{"compound": "Ti5Ru6Zn", "space_group": "C2/m", "system": "Nb-on-Ti substitution (site 2 of 3), 1 out of 10", "method": "DFT-r2SCAN", "substitution energy [eV]": 0.49}
{"compound": "Mo2SSe2Te", "system": "Br substituting for S in a sheet, 25% Br", "method": "HSE12s", "remark": "doubtful: the k-mesh, or the interpolation on it, may be too coarse", "calculated widest gap near the Fermi level [eV]": 0.888, "calculated gap between filled and empty levels [eV]": 0.888}
{"compound": "K4H2ClBr", "space_group": "P2/m", "system": "neutral H vacancy (site 2 of 2), 32-atom supercell", "method": "DFT (LDA)", "net spin moment of the cell [μB]": 1, "largest spin moment on one atom [μB]": 0.185}
{"compound": "FeCoPt2", "space_group": "Cmmm", "system": "Ni-on-Fe substitution, 1 out of 8", "method": "DFT-r2SCAN", "density of states within about 0.4 eV of the Fermi level [states/eV per atom]": 0.639, "spin polarisation near the Fermi level [%]": -55.81, "net spin moment of the cell [μB]": 46.27, "largest spin moment on one atom [μB]": 3.393}